rocksalt LiBr, (001)-oriented surface, 8.1 Å thick film by HSE06@PBE => calculated direct band gap 6.102 eV [experiment: bulk LiBr (NaCl structure, Fm-3m): band gap 7.95 eV]
orthorhombic PtSi [Pnma], (001)-oriented surface, 6.0 Å thick film by DFT-r2SCAN (remark: doubtful: it includes the strain energy of another functional's geometry) => E$_{surf}$ 1.57 J m-2
Hg3S2Te [P3m1], (11-20) surface, 4.4 Å film by DFT-PBE => IP 5.42 eV
CsSi [Cmcm], (001) surface, 11.7 Å film by SCAN => DOS near E$_{F}$ (about ±0.2 eV) 0.270 states/eV per atom
trigonal Si$_{2}$CGe [P3m1], (11-20)-oriented surface, 3.4 Å thick film by DFT-PBEsol => IP 4.90 eV
monoclinic PtSnS$_{2}$Se$_{2}$ [C2/m], ultrathin sheet, thickness of 2 layers by r²SCAN+rVV10+SOC => directionally averaged hole effective mass (harmonic mean) 0.361 m_0
Mg2CdZn2Te5 [Imm2], (010) surface, 6.7 Å film by DFT-r2SCAN => IP 5.62 eV
SnGeO4 [P-421m] by SevenNet-l3i5+D3(BJ) (machine-learned potential) => average volume per atom 11.0 Å3/atom
rhombohedral CdPbTe$_{2}$ [R-3m] by DFT-PBEsol => lattice constant a 4.406 Å, c lattice constant 21.48 Å
monoclinic Ga$_{5}$PAs$_{4}$ [Cm], substitutional In impurity at the Ga site (In$_{Ga}$) (site 3 of 5), site fraction 1/15 by DFT-PBE (remark: doubtful: it includes the strain energy of another functional's geometry) => ΔE$_{sub}$ 0.39 eV
chalcopyrite ZnGeP$_{2}$ [I-42d], (110)-oriented surface, 7.8 Å thick film by r²SCAN+D3(BJ) (remark: doubtful: it includes the strain energy of another functional's geometry) => E$_{surf}$ 1.04 J m-2
MnP-type PdGe [Pnma], (010) surface, 7.1 Å film by r²SCAN+rVV10 => work function 4.61 eV